First-principles data

Compound & System & Method & Remark & Result \\
\hline
polar Pca2₁ phase of ZrO2 with 6.25 cat.% Nd and compensating vacancies on 1.56% of O sites & (111) film at 0% biaxial strain, one quasi-random Zr30Nd2O63 cell & r²SCAN+rVV10 & - & V/N_cation 34.48 Å³; average polar anion displacement relative to the fluorite structure 0.272 Å; mean biaxial stress (tension positive) 0.1 GPa \\
wurtzite GaN co-doped with Be on 2.08% of cation sites and O on 2.08% of anion sites & stress-free, one quasi-random Ga47BeN47O cell, uniform polarization reversal through the layered hexagonal structure & r²SCAN+rVV10 & - & transition-state volume per cation 22.14 Å³; transition-state c/a ratio 1.437; theoretical band gap (at the transition state) 1.9 eV \\
wurtzite-structure AlN with 33.3% of its cation sites occupied by Sc & (0001) film at +2% biaxial strain, one quasi-random Al32Sc16N48 cell, uniform polarization reversal through the layered hexagonal structure & r²SCAN+rVV10 & - & transition-state volume per cation 21.07 Å³; transition-state c/a ratio 1.321; theoretical band gap (at the transition state) 1.7 eV \\
polar Pca2₁ phase of HfO2 with 6.25 cat.% B and compensating vacancies on 1.56% of O sites & stress-free, one quasi-random Hf30B2O63 cell & r²SCAN+rVV10 & - & V/N_cation 33.09 Å³; average polar anion displacement relative to the fluorite structure 0.246 Å \\
polar orthorhombic (Pca21) Hf0.5Zr0.5O2 & (001) film at +2% biaxial strain, one quasi-random Hf16Zr16O64 cell, lowest unconstrained path found for polarization reversal in 32 formula units & r²SCAN+rVV10 & - & transition-state volume per cation 34.69 Å³; theoretical band gap (at the transition state) 4.7 eV \\
t-phase Hf0.5Zr0.5O2 (P42/nmc) with 6.25% Al (cation-site basis) and 1.56% compensating O vacancies (O-site basis) & clamped to the polar phase's (001) plane at 0% biaxial strain, in its own lowest orientation, one quasi-random Hf15Zr15Al2O63 cell & r²SCAN+rVV10 & the tetragonal cell is distorted, and is tetragonal only on average & V/N_cation 33.26 Å³; mean biaxial stress (tension positive) -0.2 GPa \\
tetragonal (P42/nmc) HfO2 with La on 12.5% of the cation sites and compensating vacancies on 3.12% of the O sites & clamped to the polar phase's (001) plane at -2% biaxial strain, in its own lowest orientation, one quasi-random Hf28La4O62 cell & r²SCAN+rVV10 & the tetragonal cell is distorted, and is tetragonal only on average & V/N_cation 33.84 Å³; mean biaxial stress (tension positive) -4.7 GPa \\
polar Pca2₁ phase of HfO2 with 12.5 cat.% Al and compensating vacancies on 3.12% of O sites & (111) film at -2% biaxial strain, one quasi-random Hf28Al4O62 cell & r²SCAN+rVV10 & a more distorted form of the stress-free polar phase is lower & V/N_cation 31.93 Å³; average polar anion displacement relative to the fluorite structure 0.222 Å; mean biaxial stress (tension positive) -7.8 GPa \\
wurtzite AlN with Sc on 50% of the cation sites & (0001) film at -1% biaxial strain, one quasi-random Al24Sc24N48 cell, uniform polarization reversal through the layered hexagonal structure & r²SCAN+rVV10 & - & transition-state volume per cation 21.86 Å³; transition-state c/a ratio 1.342; theoretical band gap (at the transition state) 1.3 eV \\
antipolar orthorhombic (Pbca) ZrO2 & clamped to the polar phase's (001) plane at +2% biaxial strain, in its own lowest orientation & r²SCAN+rVV10 & - & V/N_cation 34.35 Å³; mean biaxial stress (tension positive) 7.4 GPa \\
Ti-doped m-ZrO2 (P21/c), 12.5 cat% Ti & clamped to the polar phase's (001) plane at -2% biaxial strain, in its own lowest orientation, one quasi-random Zr28Ti4O64 cell & r²SCAN+rVV10 & - & V/N_cation 33.38 Å³; mean biaxial stress (tension positive) -8.2 GPa \\
polar orthorhombic (Pca21) HfO2 with Gd on 12.5% of the cation sites and Nb on 12.5% of the cation sites & stress-free, one quasi-random Hf24Gd4Nb4O64 cell, uniform polarization reversal with oxygen crossing the cation planes, through Pbcm & r²SCAN+rVV10 & 4f levels left out & transition-state volume per cation 33.12 Å³; theoretical band gap (at the transition state) 3.4 eV \\